* Ta2Rh5Ni in Pbam, neutral Ni vacancy, 32-atom cell, from the pure elements: vdW-DF2 (remark: doubtful: it includes the strain energy of another functional's geometry) E_form 1.27 eV
* Ti2LaKO6 in C2/m, no. 12, neutral V_O (2-fold site), relative to the pure elements, supercell of 30 atoms: r²SCAN E_form 6.08 eV